We ran DFT (PBEsol) on Fe<sub>3</sub>NiB<sub>2</sub> (space group Fmm2, orthorhombic) and found that its E<sub>form</sub> is -0.3 eV per atom. We ran r2SCAN meta-GGA on BaCa<sub>3</sub>MgTe<sub>5</sub> (space group Cm, monoclinic) and found that its E<sub>form</sub> is -1.7 eV per atom.